First-principles data

Within HSE, InGa3Al4N8 (P3m1) (+2.25% uniaxial strain along [0001]) is found to have a lattice constant a of 3.167 Å, a lattice constant c of 21.19 Å, a density of 4.907 g/cm³, a mean distance to the nearest neighbour of 1.928 Å, a shortest distance from Al to its first shell of neighbours of 1.888 Å and a longest distance from Al to its first shell of neighbours of 1.926 Å. Within r²SCAN, chalcopyrite copper aluminum diselenide (+0.5% uniaxial strain along [001]) is found to have a hole mass (harmonic mean over directions) of 0.491 m_e, an energy relative to the unstrained cell of 0.083 meV/atom and a uniaxial stress, positive in tension of 0.277 GPa. Within vdW-DF2, C2H4N2S2 (P21/c) (at 3 GPa) (remark: doubtful) is found to have an electron effective mass of 1.79 m_e. Within LDA, zirconium diselenide (P63mc) is found to have a volume of 24 Å³/atom. Within OFR2, the Mg-Hf compound MgHf5 (P-62m) is found to have a density of states within about 0.2 eV of the Fermi level of 0.862 states/eV per atom. the Sr-Mg-Y compound Sr3Mg4Y (P4/mmm) was studied in GGA-PBEsol, where its lowest optical phonon at the zone centre (negative if imaginary) equals 55.23 cm⁻¹. Within r²SCAN, In2Ga4AsPSb4 (Cm) (on the lattice of In2Al4AsPSb4) is found to have a density of states within about 0.4 eV of the Fermi level of 0.073 states/eV per atom. the manganese niobium selenide MnNbSe3 (P21/m) was studied in r2SCAN+rVV10, where its magnetic moment equals 0.0 μB/atom. the cadmium strontium oxide CdSr2O3 (C2/m) was studied in GGA-PBEsol, where its bulk modulus equals 105 GPa. the Nb-Mn-Fe compound NbMn8Fe3 (P3m1) was studied in GGA-PBEsol (remark: doubtful), where its density equals 8.639 g/cm³, its mean distance to the nearest neighbour equals 2.346 Å, its lattice constant a equals 4.556 Å, its lattice constant c equals 7.486 Å and its mean distance from the Fe site to its 16 nearest neighbours equals 2.693 Å. GaB3N2As2 (Pmm2) was studied in RPA@r2SCAN, where its formation energy equals 0.3 eV/atom. the Mn-Fe-Al compound MnFe3Al2 (Cmmm) was studied in vdW-DF2 (remark: doubtful: it includes the strain energy of another functional's geometry), where its formation energy equals -0.2 eV/atom.